Simulation summary

compound	symmetry	functional	remark	B/G	longitudinal acoustic velocity [km s⁻¹]	transverse speed of sound [km s⁻¹]	average acoustic velocity [km s⁻¹]	ΘD [K]	minimal lattice thermal conductivity (k_min) [W m-1 K-1]
Y2MnAl3	R-3m	r2SCAN	metallic, and in good metals electrons carry most of the heat	1.29	6.10	3.76	4.15	455	1.0
monoclinic TaTi₂Sc₃N₆	C2/m	r2SCAN	metallic, and in good metals electrons carry most of the heat	1.39	8.85	5.36	5.93	806	2.3
tetragonal AlAuNiNb	P4mm	r2SCAN	metallic, and in good metals electrons carry most of the heat	3.07	4.92	2.35	2.64	320	0.89
monoclinic NiCuGe₂O₆	C2/c	r2SCAN+U	-	3.13	5.63	2.67	3.00	402	1.2
orthorhombic SnTiO₄	Cmmm	r2SCAN	-	2.03	8.03	4.38	4.89	649	1.9
tetragonal Pt₄Pd₃Sb	I4/mmm	r2SCAN	metallic, and in good metals electrons carry most of the heat	5.10	4.05	1.60	1.81	215	0.64
orthorhombic perovskite neodymium cobaltite	-	r2SCAN+U	-	1.90	6.64	3.69	4.11	554	1.6
tetragonal SnZn₂Ca₅	I4/mcm	r2SCAN	metallic, and in good metals electrons carry most of the heat	1.90	4.22	2.34	2.61	251	0.51
tetragonal TaPrNaKO₅	P4/nmm	r2SCAN	-	2.05	4.92	2.67	2.98	358	0.93
tetragonal In₅RhYb	P4/mmm	r2SCAN	metallic, and in good metals electrons carry most of the heat	1.86	3.72	2.09	2.32	244	0.55
La3FeSn	Pm-3m	r2SCAN	metallic, and in good metals electrons carry most of the heat	1.67	3.85	2.22	2.47	240	0.49
Sr2SnO4	P42/ncm	r2SCAN	-	2.16	5.90	3.16	3.52	427	1.1
monoclinic Al₃AgLa₃	C2/m	r2SCAN	metallic, and in good metals electrons carry most of the heat	1.95	3.43	1.89	2.11	212	0.46
orthorhombic HfBiLiS₄	Imma	r2SCAN	-	1.95	3.92	2.16	2.41	250	0.56
C2H14F2Fe2N2O10S2	P-1	r2SCAN+U+rVV10	-	2.11	5.12	2.76	3.08	445	1.4
trigonal MgCr₂S₄ (magnesium thiochromite)	P-3m1	r2SCAN+rVV10	-	1.48	5.45	3.25	3.59	413	0.99
2H-cuprous ferrite	P6₃/mmc	r2SCAN+U	-	3.06	6.48	3.09	3.48	460	1.4
HfFeCoSn	F-43m	r2SCAN	metallic, and in good metals electrons carry most of the heat	1.61	4.93	2.87	3.18	383	0.97
LaFeBN	P4/nmm	r2SCAN	metallic, and in good metals electrons carry most of the heat	2.03	5.86	3.20	3.56	447	1.2
Ca5YIn6	Immm	r2SCAN	metallic, and in good metals electrons carry most of the heat	1.78	3.87	2.19	2.44	239	0.50
cubic CsBC₃ClF₉	P2₁3	r2SCAN	-	1.93	2.38	1.31	1.46	176	0.45
monoclinic Ba₅Zn₂B₄O₁₂F₂	C2/c	r2SCAN	-	2.60	4.59	2.31	2.59	317	0.86
tetragonal Ba₃P₂ (barium phosphide)	I-42d	r2SCAN+rVV10	-	1.69	3.53	2.03	2.25	205	0.39
tetragonal Au₅La₄Sr	P4/mmm	r2SCAN	metallic, and in good metals electrons carry most of the heat	2.98	3.03	1.46	1.64	163	0.37